Computed values

Q: What does GGA-PBE give for SnPS3 (Pc)?
A: The heat of formation is -0.36 eV per atom.

Task: estimate the r2SCAN+rVV10 result for KRu3O6 (P-1, no. 2).
Answer: calculated band gap 0.00 eV